one Ir atom in Cu(110) (substitutional site, top surface layer) by rev-vdW-DF2 => height h of Ir above the top atoms of the bare surface 0.01 Å, Ir displacement from the ideal lattice site 0.01 Å, r(Ir–nearest Cu) 2.50 Å, AIM atomic charge q_Ir -0.50 e, maximum host-atom displacement 0.06 Å